crystal & symmetry & case & method & remark & e²Qq/h of ¹¹⁵In [MHz] & asymmetry parameter of the electric-field-gradient (EFG) tensor & Voronoi spin population of the atom [electrons] & s-projected spin magnetization within the atom's PAW sphere [electrons] & l = 1 component of the spin population in the atom's PAW sphere [electrons] & N_d↑ − N_d↓ in the atom's PAW sphere [electrons] \\
\hline
bixbyite In2O3 & Ia-3 & carbon–hydrogen defect pair (C(O)–H(i)), charge 0, spin 1/2, about C1 symmetry, nucleus: In with 5 O at 2.14 to 2.22 Å and 1 C at 2.40 Å, 2.4 Å from the atom with the most spin & hybrid DFT (HSE06) & this charge is never the stable one & -98.2 & 0.55 & 0.009 & -0.001 & 0.003 & 0.005 \\